Simulation summary

Rb2NiCl5 (space group I4mm) by PBEsol (remark: without LO-TO splitting) -> highest Γ-point phonon frequency 361 cm^-1
Hg$_5$Se$_4$Te (space group R3m, No. 160) by PET-MAD-S 1.6 (machine-learned potential) (remark: without LO-TO splitting) -> highest Γ-point phonon frequency 173 cm^-1
La$_2$Ru$_3$CoGa$_4$ (space group P-4m2, No. 115) by PET-OMat-S (machine-learned potential) (remark: without LO-TO splitting) -> highest Γ-point phonon frequency 272 cm^-1
Cd$_2$HgS$_2$Te (space group Imm2, No. 44) by PBEsol (remark: without LO-TO splitting) -> highest Γ-point phonon frequency 274 cm^-1
Mg$_2$HfZrIr$_2$Ga$_2$ (space group P-4m2, No. 115) by PET-OMat-S (machine-learned potential) (remark: without LO-TO splitting) -> highest Γ-point phonon frequency 282 cm^-1
Cd$_2$SnGeP$_2$Sb$_2$ (space group C2, No. 5) by PBEsol (remark: without LO-TO splitting) -> highest Γ-point phonon frequency 315 cm^-1
Li$_4$BaAs$_2$ (space group R-3m, No. 166) by SevenNet-l3i5 (machine-learned potential) (remark: without LO-TO splitting) -> highest Γ-point phonon frequency 355 cm^-1
Ca$_2$GeSe$_4$ (space group Cmmm, No. 65) by PBEsol (remark: without LO-TO splitting) -> highest Γ-point phonon frequency 242 cm^-1
Cs$_2$TaSBr$_5$ (space group I4mm, No. 107) by PET-OMAD-S (machine-learned potential) (remark: without LO-TO splitting) -> highest Γ-point phonon frequency 460 cm^-1
TlRhSe2 (space group R-3m) by r²SCAN (remark: without LO-TO splitting) -> highest Γ-point phonon frequency 215 cm^-1
YGaN$_2$ (space group C2/m, No. 12) by SevenNet-l3i5+D3(BJ) (machine-learned potential) (remark: without LO-TO splitting) -> highest Γ-point phonon frequency 623 cm^-1
U2Ta (space group P6/mmm) by PET-MAD-S 1.6 (machine-learned potential) (remark: without LO-TO splitting) -> highest Γ-point phonon frequency 116 cm^-1
Cd$_3$Zn$_2$Se$_3$Te$_2$ (space group Cm, No. 8) by PET-OMat-S (machine-learned potential) (remark: without LO-TO splitting) -> highest Γ-point phonon frequency 197 cm^-1
B7P3As2Sb2 (space group R3m) by PET-MAD-S 1.6 (machine-learned potential) (remark: without LO-TO splitting) -> highest Γ-point phonon frequency 801 cm^-1
Hg$_2$SSe (space group P3m1, No. 156) by PET-MAD-S 1.6 (machine-learned potential) (remark: without LO-TO splitting) -> highest Γ-point phonon frequency 238 cm^-1
Fe$_5$CoNi$_4$ (space group Cmmm, No. 65) by EAM (force field) (remark: without LO-TO splitting) -> highest Γ-point phonon frequency 297 cm^-1
YNb$_2$Al$_4$ (space group I4/mmm, No. 139) by HSE06 (remark: without LO-TO splitting) -> highest Γ-point phonon frequency 387 cm^-1
CsSbH (space group C2/m) by PBEsol (remark: without LO-TO splitting) -> highest Γ-point phonon frequency 1712 cm^-1
SnSe, 2D slab, isotropic in-plane strain of +6% by LDA (remark: without LO-TO splitting) -> highest Γ-point phonon frequency 213 cm^-1
HfAg$_4$Zn (space group F-43m, No. 216) by PET-OMat-S (machine-learned potential) (remark: without LO-TO splitting) -> highest Γ-point phonon frequency 281 cm^-1
ZrSiTe, 2D slab by LDA (remark: without LO-TO splitting) -> highest Γ-point phonon frequency 340 cm^-1
Cd5Cu (space group Cmmm) by PET-OMAD-S (machine-learned potential) (remark: without LO-TO splitting) -> highest Γ-point phonon frequency 150 cm^-1
MgCdZnSe3 (space group Imm2) by PBEsol (remark: without LO-TO splitting) -> highest Γ-point phonon frequency 306 cm^-1
Ca3ZrTi2O9 (space group P-3m1) by rigid-ion Morse (force field) (remark: without LO-TO splitting) -> highest Γ-point phonon frequency 972 cm^-1
Pb$_3$GeO$_5$ (space group P-43m, No. 215) by MACE-MPA-0 (machine-learned potential) (remark: without LO-TO splitting) -> highest Γ-point phonon frequency 690 cm^-1
NaIn$_3$P$_2$Te$_2$ (space group P-4m2, No. 115) by PBEsol (remark: without LO-TO splitting) -> highest Γ-point phonon frequency 307 cm^-1
Rh4Fe (space group R-3m) by PBEsol (remark: without LO-TO splitting) -> highest Γ-point phonon frequency 285 cm^-1
Hf$_4$Rh$_4$Sb$_3$As (space group P-43m, No. 215) by SevenNet-l3i5 (machine-learned potential) (remark: without LO-TO splitting) -> highest Γ-point phonon frequency 209 cm^-1
W$_2$Co$_3$NiSi$_6$ (space group R3m, No. 160) by MACE-MPA-0 (machine-learned potential) (remark: without LO-TO splitting) -> highest Γ-point phonon frequency 346 cm^-1
EuAgAl$_3$ (space group I4mm, No. 107) by r²SCAN (remark: without LO-TO splitting) -> highest Γ-point phonon frequency 331 cm^-1
NaGaGeSe$_4$ (space group I-4, No. 82) by PBEsol (remark: without LO-TO splitting) -> highest Γ-point phonon frequency 279 cm^-1
BaZrSnO$_5$ (space group C2/c, No. 15) by rigid-ion Morse (force field) (remark: without LO-TO splitting) -> highest Γ-point phonon frequency 891 cm^-1